First-principles data

Crystal, Symmetry, System, Theory, Root mean square deviation (RMSD) of atomic positions from the lattice sites [Å], "Peak principal strain w.r.t. the perfect crystal of equal volume, any cell, error up to 2 percentage points [%]"
W (tungsten), "Im3̄m, no. 229", "randomly distributed Cr_W substitutional defects, defect-to-lattice-site ratio 25.0:100", PBEsol, 0.05, 0.1
Ir (iridium), "Fm3̄m, no. 225", "randomly distributed Nb_Ir substitutional defects, defect-to-lattice-site ratio 12.0:100", PBEsol, 0.05, 0.1